Task: estimate the HSE06 result for the vacancy–vacancy complex (V_Hf–V_O) in monoclinic HfO2 (space group P2_1/c, No. 14) (3-fold Hf-coordinated O site, mean distance 2.08 Å, total magnetic moment 1 μB for q = +1 and 0 μB for q = 0) (remark: such values missed their lab check).
Answer: relaxation energy in charge state +1, from the equilibrium geometry of charge state 0 1.53 eV, dimensionless Huang–Rhys coupling constant S for the defect relaxing in charge state +1 from its charge 0 geometry 63, effective phonon energy ħΩ in charge state +1, along the +1/0 configuration coordinate 21 meV, relaxation energy in charge state 0, from the equilibrium geometry of charge state +1 1.64 eV, dimensionless Huang–Rhys coupling constant S for the defect relaxing in charge state 0 from its charge +1 geometry 53 and effective phonon energy ħΩ in charge state 0, along the +1/0 configuration coordinate 27 meV

Q: What does r²SCAN+rVV10 give for a single W atom adsorbed on a pseudomorphic Ag bilayer on Mo(110) (remark: not checked against measurements; a lower route may have been missed; the adatom is metastable, as it's lower once it enters or rearranges the surface; it may sink or react before it hops; probably depends on the cell's size; the added element's arrangement is assumed)?
A: The minimum activation energy for surface diffusion by hopping is 0.316 eV and the hopping diffusion barrier along the second easiest direction is 0.332 eV.

Task: estimate the LDA result for C-doped Pca2₁ Hf0.5Zr0.5O2 with C substituting on 3.12% of the anion sublattice and compensating O vacancies on 3.12% of O sites (zero external stress, one Hf16Zr16C2O60 SQS supercell, one domain, index 1 for the long axis and 3 for the polar axis, pointing along P relative to fluorite) (remark: not checked against measurements).
Answer: 33 component of the piezoelectric strain tensor d -1.5 pm/V, 31 component of the piezoelectric strain tensor d 0.6 pm/V, 32 component of the piezoelectric strain tensor d -2.1 pm/V, 15 component of the piezoelectric strain tensor d 0.9 pm/V, 24 component of the piezoelectric strain tensor d 13.2 pm/V and clamped-film piezoelectric coefficient d33,f along c -2.08 pm/V

Q: What does PW6B95-D3(BJ)//ωB97X-D3(BJ) give for the gas-phase insertion Si(CH3)4 + GeH2 → CH3GeH2Si(CH3)2CH3 (remark: the same calculation in ωB97M-V missed its lab check on activation energies)?
A: The activation enthalpy ΔH‡ at 298 K for the singlet pathway from isolated reactants is 59.5 kJ/mol.

Q: What does r²SCAN+rVV10 give for tetragonal (P42/nmc) Hf0.5Zr0.5O2 with La on 9.38% of the cation sites and V on 9.38% of the cation sites (stress-free, one quasi-random Hf13Zr13La3V3O64 cell) (remark: the tetragonal cell is distorted, and is tetragonal only on average)?
A: The effective coordination number of V is 4.0, the mean bond length at V sites is 1.751 Å, the effective coordination number of O is 2.8 and the mean bond length at O sites is 2.073 Å.

Task: estimate the ωB97M-V//r²SCAN+rVV10 result for ZnEt2 adsorbed on bare Ge(111), with adatoms and rest atoms (2×2) (molecular adsorbate, areal density 0.60 nm⁻²) (remark: the same calculation in r2SCAN+rVV10 missed its lab check; at best metastable, as a reacted form is lower in r2SCAN+rVV10).
Answer: E_slab+ads − E_slab − E_ads,free -0.72 eV

Task: estimate the HSE06-D3(BJ)//r²SCAN+rVV10 result for the etch step *Ga + *NH2 + HI(g) → *Ga-I + NH3(g) (HI turning NH2 into NH3) on GaN(0001) (0.75 ML NH2 + 0.25 ML NH3, occupying all Ga top sites) (1.05 nm² slab cell) (remark: not checked against measurements; the polar slab has an unscreened field).
Answer: minimum ΔE_rxn over the sites sampled (separated reactants → separated products) -1.23 eV and reaction energy to the adsorbed products, referenced to the separated reactants, excluding desorption -1.08 eV

Q: What does r²SCAN give for Ta dopant at the fcc-Cu Σ19[1-10](331) STGB (solute swapped for a Cu atom 3.5 Å from the plane of the boundary, one per 1.11 nm² of boundary area) (remark: this method missed its lab check)?
A: The segregation energy relative to a substitutional site in bulk Cu (negative = favorable segregation) is 0.07 eV.

Task: estimate the HSE06-D3(BJ)//r²SCAN+rVV10 with a ωB97M-V cluster correction result for the etch step F(g) → F (on its neighbour Si), with the surface's Si-Si parted (the first reaction of F• near the Ge-Si back bond of (*Si)2(*SiF)GeF; Ge in place of the reacting Si atom) on F-terminated Si(100)-(2×1), one F per dimer atom (1.18 nm² slab cell) (remark: not checked against measurements).
Answer: ΔE_rxn (separated reactants → product) -3.26 eV

Q: What does r²SCAN+rVV10//rev-vdW-DF2 give for the reaction NiCp(NO)* → Ni(cyclo[CCHCHCHCH])(NO)* + H* on Al/Ni-terminated NiAl(110) precovered with 12.8 Al per nm² (slab cell with a surface area of 0.94 nm²) (remark: the same calculation in rev-vdW-DF2 missed its lab check on clean surfaces' barriers; the surface itself rearranges; the barrier may be too low, as DFT didn't follow the whole path)?
A: The ETS − EIS, with the adsorbed reactant as initial state is 1.61 eV and the Ea,app (from the gas-phase reactant) is -1.83 eV.

Q: What does r²SCAN on r²SCAN+rVV10 geometries give for a substrate-free ZrO2 film 6 cation layers thick, cut parallel to the (111) plane of the monoclinic P21/c crystal (no adsorbates, 1 Al substituting for Zr and 1 H_i per 49 Å² supercell, dopants in the second cation plane) (remark: not checked against measurements)?
A: The Al solution energy with α-Al2O3 and H2O as reactants and monoclinic ZrO2 as product is 0.742 eV per Al and the ΔE_vac(doped) − ΔE_vac(undoped) with ΔE_vac taken as dopant-side face minus far face is 0.24 eV.

Task: estimate the r²SCAN result for lanthanum on the osmium site (La_Os) in cubic Al1 Os1 (space group Pm-3m, No. 221) (remark: not checked against measurements).
Answer: dissolution energy of La with elemental bulk La and Os as reference states 3.14 eV

Q: What does HISS give for substitutional Hf on the Si site near the Si(001) surface covered with HfO2 (8.1 Å into the Si from interface 2, the lower (001) face of Si against HfO2, at a site bonded to 4 Si, Fermi level at the VBM of Si, against hcp Hf and Si) (remark: one site in one model; includes a wider rearrangement of the stack; its depth differs with its charge; a hybrid's energy for a metal is a doubtful reference; not checked against measurements)?
A: The formation energy for a defect charge of +2 is 2.72 eV and the formation energy for a defect charge of +1 is 3.03 eV.

Q: What does LDA on r²SCAN+rVV10 geometries give for a substrate-free Hf0.5Zr0.5O2 film 6 cation layers thick, cut parallel to the (001) plane of the monoclinic P21/c crystal (Hf and Zr in alternate planes, 2×1 cell, bare, doped with 1 La for Hf and 1 F for O per 53 Å² cell, dopants in the outermost cation layer at the face with the lower vacuum level before doping) (remark: not checked against measurements)?
A: The solution energy of La taking up hexagonal La2O3 and HF and giving off monoclinic HfO2 and H2O is -2.891 eV per La and the ΔE_vac(doped) − ΔE_vac(undoped), both taken as the originally higher-E_vac face minus the originally lower one is 0.89 eV.

Task: estimate the r²SCAN-D4//ωB97X-D3(BJ) result for the reactant complex of the gas-phase protolysis MoOCl3 + HN(CH3)2 → MoO(N(CH3)2)Cl2 + HCl (spin multiplicity 2) (remark: not checked against measurements).
Answer: enthalpy at 298 K with respect to the infinitely separated reactants -143.0 kJ/mol

Task: estimate the LAK on r²SCAN geometries result for a Ga atom (bonded to 4 O; 3.62 Å from the defect) at an O vacancy holding one H (charge +1; as H on metal; the missing O was bonded to 2 Ga and 1 Zn; nearest metals Ga at 1.6 Å, Zn at 2.3 Å, Ga at 2.8 Å, Ga at 2.8 Å and Ga at 3.2 Å) in amorphous GaZnO_x (Ga/Zn = 5/1) (remark: such values missed their lab check; a learned potential made the glass).
Answer: ⁷¹Ga quadrupolar coupling constant C_Q 26.6 MHz

Task: estimate the optB88-vdW//rev-vdW-DF2 result for SiCl4* → SiCl3* + Cl* on Co/Si-terminated CoSi(100) with 6.8 Cl/nm² preadsorbed (slab cell with a surface area of 1.17 nm²) (remark: the same calculation in rev-vdW-DF2 missed its lab check on clean surfaces' barriers; the surface itself rearranges; the layer rearranges into a higher form than its reference, and a lower one may exist; DFT didn't follow the whole path).
Answer: ETS − EIS, with the adsorbed reactant as initial state 1.86 eV and Ea,app (from the gas-phase reactant) 1.34 eV

Q: What does r²SCAN give for a Si dangling bond (backed by two N and one O) with added Br near the interface of Si4O5N2 on Si(001) (4.1 Å into the amorphous Si4O5N2 from interface 1) (remark: one site in one model; the site was built around H, so may be tight; a lower structure may be missing; not checked against measurements)?
A: The passivation reaction energy referenced to molecular Br2 (EF at Si mid-gap, negative = exothermic) is -0.31 eV and the reaction energy for passivation by HBr with release of 1/2 H2 (EF at Si mid-gap, negative = exothermic) is 0.22 eV.

Q: What does r²SCAN give for a Ga dangling bond with N_3 back-bonding and an added Cl, near the SiO2/Al0.25Ga0.75N interface on the polar faces (in Al0.25Ga0.75N, 0.5 Å from the metal-polar Al0.25Ga0.75N(0001)/SiO2 interface (no. 1)) (remark: one site in one model; the site was built around H, so may be tight; a lower structure may be missing; the passivant also bonds to other atoms; not checked against measurements)?
A: The E_bind of Cl (isolated-atom reference, positive = stable against loss of the atom), same charge 0 with and without the atom is 4.57 eV, the binding energy relative to an isolated Cl atom (positive if bound) with the Fermi level at the valence band maximum of Al0.25Ga0.75N is 2.12 eV, the BE w.r.t. free Cl atom (positive = bound, midgap EF in Al0.25Ga0.75N) is 3.57 eV and the Cl binding energy Eb (free-atom reference, positive if bound, EF at the Al0.25Ga0.75N CBM) is 4.57 eV.

Q: What does r²SCAN+rVV10 give for the reaction Ge-Ge + H2S → Ge-SH + H-Ge of one molecule with one Ge-Ge bond in amorphous GeSe (at one 2.6 Å bond picked for a low transition state, with the attacked Ge bonded to 2 Se and 1 Ge, and the leaving Ge to 2 Se and 2 Ge at angles of 103°, 110° and 127° to the bond, with the molecule beside it, before it reacts) (remark: a learned potential made the glass)?
A: The interatomic distance between the attacked and leaving germanium atoms is 2.62 Å, the distance between the attacked Ge and the S of the molecule is 2.89 Å, the r(S_mol···H_transferred) is 1.35 Å and the interatomic distance between the departing Ge and the migrating H is 2.81 Å.

Q: What does HSE06 give for interstitial chlorine in amorphous indium gallium oxide (In:Ga = 1:2) (relative to ½Cl2 with EF at the conduction band minimum, for a site whose q = -1 configuration is chloride, Cl bridging two In atoms at 2.50 and 2.77 Å) (remark: a learned potential made the glass; not checked against measurements; one site in one model; includes a lasting rearrangement of the glass)?
A: The energy of formation for charge state -1 is -0.44 eV.

Task: estimate the HSE06 on r²SCAN geometries result for an O atom (neighbours Ga at 1.82 Å (which has 4 O), Zn at 1.92 Å (4 O), Zn at 1.94 Å (5 O); 2.74 Å from the defect) at interstitial H (charge -1; as H on metal; nearest metals Ga at 1.6 Å, Ga at 2.7 Å, Zn at 2.8 Å, Zn at 3.0 Å and Ga at 3.0 Å) in amorphous Ga-Zn oxide (Ga:Zn = 2:1) (remark: such values missed their lab check; a learned potential made the glass; usually not the lowest form at this charge; includes a lasting rearrangement of the glass).
Answer: ¹⁷O quadrupolar coupling constant C_Q 4.03 MHz and asymmetry parameter of the nuclear quadrupole interaction 0.53

Q: What does r²SCAN give for the antipolar Pbca phase of ZrO2 with Er substituted on 6.25% of the cation sites and 1.56% of the O sites vacant for charge compensation (epitaxially strained to the (001) plane of the polar phase at +2% biaxial strain, in its own lowest-energy orientation, single Zr30Er2O63 SQS) (remark: not checked against measurements)?
A: The energy relative to the polar orthorhombic Pca2_1 film is -12.3 meV per formula unit.

Q: What does r²SCAN give for polar orthorhombic (Pca21) HfO2 with Sr on 6.25% of the cation sites and Mo on 6.25% of the cation sites (all stresses relaxed to zero, one SQS model Hf28Sr2Mo2O64, homogeneous (not domain-wall) switching with polar and spacer layers swapped) (remark: not checked against measurements)?
A: The switching barrier Eb is 27.9 meV per formula unit, the energy of the switched state referenced to the as-built state, dopants staying on the same sites is -6.3 meV per formula unit and the half of the polarisation reversal 2P_s along the c-axis is 49.4 μC/cm2.

Task: estimate the r²SCAN result for an In atom (neighbours O at 2.06, 2.07, 2.12, 2.28 and 2.51 Å; nearest metal Ga at 2.90 Å; 4.53 Å from the defect) at an O vacancy with one H 2.9 Å away (charge 0; as H on metal; the missing O was bonded to 3 In; the metals nearest to the vacant site are In at 2.1 Å, In at 2.5 Å, In at 2.6 Å, Ga at 2.7 Å and Ga at 3.1 Å) in amorphous In-Ga-Zn oxide (In:Ga:Zn = 2:1:3) (remark: a learned potential made the glass; the structure isn't a minimum in HSE06; it may ionize in a larger cell; this form is never the stable one in HSE06).
Answer: s-orbital spin population in the atom's PAW sphere 0.003 electrons, p component of the local spin magnetization in the PAW sphere 0.000 electrons and d component of the site-projected spin magnetisation (PAW sphere) 0.000 electrons

Task: estimate the r²SCAN+rVV10//rev-vdW-DF2 result for the reaction SiI2CH3* → CH3* + SiI2* on Mo/Si-terminated tetragonal MoSi2(110) (remark: not checked against measurements).
Answer: reaction energy relative to isolated adsorbed species, without coadsorbate interactions 0.90 eV

Q: What does rev-vdW-DF2 give for an ordered monolayer of the thiol C4H10S (R-SH → RS* + H*, R = butyl, H* on a surface anion) on clean MgO(100) surface (3.79 molecules/nm², 1 per cell) (remark: this kind of calculation missed its lab check; protons moved, so the layer isn't quite the equation's product)?
A: The monolayer height, measured from the uncoated surface's highest atom to the molecules' highest atom with H omitted is 6.3 Å.

Task: estimate the detailed balance with unit sticking on RPBE//rev-vdW-DF2 result for Al(CH3CH(CH2)CH3)F2 adsorbed on Al-terminated Ni2Al3(10-11) (remark: the same calculation in rev-vdW-DF2 missed its lab check on binding energies).
Answer: log10(kd/s⁻¹) for desorption at 200 °C 1.2, log10(kd/s⁻¹) for desorption at 300 °C 4.1 and log10(kd/s⁻¹) for desorption at 400 °C 6.1

Task: estimate the TASK result for N substituting for O together with added H near the amorphous SiO2/amorphous InGaZnO4 interface (structural model 2) (d_int = 3.5 Å (in a-InGaZnO4, from interface #2)) (remark: one site in one model; a metastable level in HSE06; the glass itself may hold the carrier; the passivant doesn't stay bonded at the defect; includes a wider rearrangement of the stack; an unsure charge correction; its depth differs with its charge; the same calculation in HSE06 missed its lab check).
Answer: Et − Ev (+6/+5), a-InGaZnO4 0.41 eV and Et − Ev (+4/+3), a-InGaZnO4 0.69 eV

Q: What does r²SCAN + T-matrix and Boltzmann transport give for iron in an interstitial position (Fe_i) in wurtzite ZnO (space group P6_3mc, No. 186) (defect conc. 1E20/cm3, q = +3, 5 unpaired e⁻, excl. free-carrier scattering) (remark: this method missed its lab check on dopants that give free carriers; the defect's scattering is probably a little low; leaves out scattering by the defect's spin or reorientation)?
A: The average inverse phonon lifetime due to defects at 1.5 THz is 64 ns⁻¹, the average inverse phonon lifetime due to defects at 2 THz is 130 ns⁻¹, the average inverse phonon lifetime due to defects at 3 THz is 120 ns⁻¹ and the average inverse phonon lifetime due to defects at 4 THz is 140 ns⁻¹.

Q: What does HSE06 at r²SCAN's lattice give for Ga on Sn's site next to interstitial H in rutile SnO2 (space group P42/mnm) (charge 0, Cs symmetry, local vibrational mode: the highest of 4, mainly a stretch of O-H)?
A: The harm. freq. is 3546 cm-1.

Task: estimate the RPBE on r²SCAN+rVV10 geometries result for a shorted capacitor of wurtzite Al0.67Sc0.33N (0001) on Pt(111) and under Zr-ended ZrN(111) (8 cation planes thick, ordered alloy with zigzag chains of the rarer cation, fcc Pt and rock-salt ZrN strained to fit the film, abrupt single-domain model, polarized toward the top interface) (remark: the same calculation in HSE06 missed its lab check).
Answer: n-type SBH (polarization away from the interface) 1.48 eV, electron injection barrier at the electrode to which the polarization points 0.31 eV, p-type Schottky barrier with polarisation pointing away from the interface 1.19 eV and p-type Schottky barrier with polarisation pointing towards the interface 2.35 eV